First-principles data

Crystal; System; Functional; Remark; Result
a free-standing (-111) film of 5 cation layers cut from monoclinic (P21/c) ZrO2; with 2 × (O replaced by NH) on each face per 44 Å² cell; r²SCAN+rVV10; not checked against measurements; "interlayer relaxation between cation layers 1 and 2 relative to the bulk (numbered from the surface, averaged over both faces) -0.8 %; interlayer relaxation between cation layers 2 and 3 relative to the bulk (numbered from the surface, averaged over both faces) 0.5 %"
a free-standing (0001) film of 3 cation layers cut from wurtzite (P63mc) AlN; 2×2 cell, with 3 × (OH⁻ added on the positive face and H⁺ added on the negative face) per 33 Å² cell; r²SCAN+rVV10; not checked against measurements; "cation layer 1–2 spacing change vs. bulk (layer 1 at the positive polar face) 8.6 %; cation layer 2–3 spacing change vs. bulk (layer 1 at the positive polar face) 0.2 %"
unsupported 3-cation-layer (111) slab cleaved from ferroelectric o-HfO₂ (Pca21); c as the polar axis, uptake of 4 H₂O per surface in a 45 Å² cell; r²SCAN+rVV10; not checked against measurements; "cation layer 1–2 spacing change vs. bulk (layer 1 at the positive polar face) 1.0 %; cation layer 2–3 spacing change vs. bulk (layer 1 at the positive polar face) 0.3 %"
a free-standing (0001) film of 2 cation layers cut from wurtzite (P63mc) ZnO; 2×2 cell, with 1 × (O²⁻ added on the positive face and O²⁻ taken off on the negative face) per 36 Å² cell, faces named by its polarization as cut; r²SCAN+rVV10; "not checked against measurements; the film left that phase as it relaxed, and what it became depends on the search; the phase may yet survive in DFT"; cation layer 1–2 spacing change vs. bulk (layer 1 at the positive polar face) -8.0 %
unsupported 8-cation-layer (110) slab cleaved from ferroelectric o-Hf₀.₅Zr₀.₅O₂ (Pca21); P ∥ c, alt. Hf/Zr planes, O swapped for 2 F on both sides, 3× per side per 37 Å²; r²SCAN+rVV10; "not checked against measurements; it may have no barrier to the lower form; only metastable"; "interlayer relaxation between cation layers 1 and 2 relative to the bulk (numbered from the surface, averaged over both faces) 6.6 %; interlayer relaxation between cation layers 2 and 3 relative to the bulk (numbered from the surface, averaged over both faces) 2.8 %; interlayer relaxation between cation layers 3 and 4 relative to the bulk (numbered from the surface, averaged over both faces) 0.1 %; interlayer relaxation between cation layers 4 and 5 relative to the bulk (numbered from the surface, averaged over both faces) -0.4 %"
unsupported (110) nanosheet of 4 cation layers taken from the Pbcn polymorph of GeO₂ (isostructural with α-PbO₂); bare slab, Miller indices for a 4.3 × 5.3 × 4.8 Å cell; r²SCAN+rVV10; this method missed its lab check; "interlayer relaxation between cation layers 1 and 2 relative to the bulk (numbered from the surface, averaged over both faces) -0.7 %; interlayer relaxation between cation layers 2 and 3 relative to the bulk (numbered from the surface, averaged over both faces) -0.5 %"
free-standing rutile (P42/mnm) TiO₂(110) slab with 4 cation layers; 2×1 in-plane cell, uptake of 1 H₂O per face per 38 Å²; r²SCAN+rVV10; not checked against measurements; "interlayer relaxation between cation layers 1 and 2 relative to the bulk (numbered from the surface, averaged over both faces) 0.2 %; interlayer relaxation between cation layers 2 and 3 relative to the bulk (numbered from the surface, averaged over both faces) 2.8 %"
(100) slab in vacuum with 6 cation layers cleaved from bulk θ-Al₂O₃ (space group C2/m); indexed using lattice parameters 11.8, 2.9 and 5.6 Å, 2×1 simulation cell, 1 NH₃ per 33 Å² added to each of the two surfaces; r²SCAN+rVV10; not checked against measurements; "interlayer relaxation between cation layers 1 and 2 relative to the bulk (numbered from the surface, averaged over both faces) 0.0 %; interlayer relaxation between cation layers 2 and 3 relative to the bulk (numbered from the surface, averaged over both faces) -0.6 %; interlayer relaxation between cation layers 3 and 4 relative to the bulk (numbered from the surface, averaged over both faces) 0.0 %"